{"compound": "gaseous Mo(NMe2)⁻", "system": "quintet, anion of: (dimethylamido)molybdenum", "method": "ωB97M-V//ωB97X-D3(BJ)", "septet electronic energy relative to the quintet [eV]": 0.35}